* free-standing Hf₀.₅Zr₀.₅O₂ slab (parent phase: polar orthorhombic Pca21, orientation: (010), cation layers: 8), polar axis c, Hf and Zr in alternate planes, in-plane lattice relaxed, with areas as cut, bare: r2SCAN+rVV10 (remark: not checked against measurements; the k-mesh can miss a band edge) E_vac − E_CBM(bulk) averaged over both faces 3.17 eV
* free-standing HfO₂ slab (parent phase: polar orthorhombic Pca21, orientation: (111), cation layers: 5), 1 adsorbed H₂O per face in a 45 Å² cell, negative face given 1 H⁺ taken from the positive face, polar direction c: one-shot HSE06 on r2SCAN+rVV10 orbitals and geometries (remark: not checked against measurements; sensitive to the arrangement of H; the k-mesh can miss a band edge) bulk-referenced electron affinity (positive polarization face) 1.55 eV, χ (bulk CBM, P⁻ surface) 0.90 eV
* slab model of the monoclinic ZrO₂ (001) surface (P21/c, free-standing, 6 cation layers), zero adsorbate coverage: one-shot HSE06 on r2SCAN+rVV10 orbitals and geometries (remark: not checked against measurements; the k-mesh can miss a band edge) E_vac − E_CBM(bulk) averaged over both faces 3.03 eV